Computed values

At the r²SCAN level, an O atom (bonded to 1 In and 2 Ga; 2.65 Å from the defect) at an O vacancy (charge +2; the missing O was bonded to 2 In and 2 Ga; nearest metals Ga at 2.0 Å, Ga at 2.3 Å, In at 2.5 Å, In at 2.5 Å and Ga at 3.0 Å) in amorphous InGaZnO4 generated with a cooling rate of 3 K/ps (remark: not checked against measurements; a learned potential made the glass; without the cell's charged background, about 0.2 eV higher per unit of positive charge; with the core hole its sign may differ) shows an initial-state chemical shift of the O 1s binding energy from its mean in the defect-free film of 0.57 eV and an O 1s binding energy shift without final-state effects, relative to the same atom in the absence of the defect of 0.32 eV.